Calculated properties

hydroxylated monoclinic HfO2(-111), with 2.3 terminal OH and 2.3 bridging OH per nm², surface Hf atom (bonded to 6 O, and to N of the adsorbate; 2.0 Å below the adsorbate-free surface's top heavy atom) beside intact adsorbed SiH2(NMe2)2, coverage 0.76 per nm² | r²SCAN+rVV10 (remark: a bond of the surface opens) | shortest bond length Hf-O 1.99 Å | longest bond length Hf-O 2.32 Å | bond length Hf-N (to the adsorbate) 2.44 Å